Computed values

Crystal  Symmetry  Case  Theory  Remark  Result
4H-SiC  P63mc  vanadium (V, which isn't a vacancy) on Si's site next to interstitial F, 4H polytype, charge +1, spin 1/2, on the quasi-cubic site of Si, about C1 symmetry, nucleus: C with 3 Si at 1.87 to 1.88 Å and 1 V at 1.91 Å, 1.91 Å from the atom with the most spin  r²SCAN on HSE06 geometries  in a test radical the isotropic part was over 25% off the all-electron value  A_iso(¹³C) -16.9 MHz; ¹³C anisotropic hyperfine parameter b (A∥ = a + 2b) -1.78 MHz
diamond (carbon)  -  Sn–Be complex (SnC–BeC), charge +1, spin 1/2, about Cs symmetry, nucleus: C with 4 C at 1.52 to 1.55 Å, 2.37 Å from the atom with the most spin, mean of 4 alike  PBEsol on HSE06 geometries  -  A_iso(¹³C) 6.32 MHz; ¹³C anisotropic hyperfine parameter b (A∥ = a + 2b) 2.66 MHz; atomic spin population (Voronoi partitioning) 0.018 electrons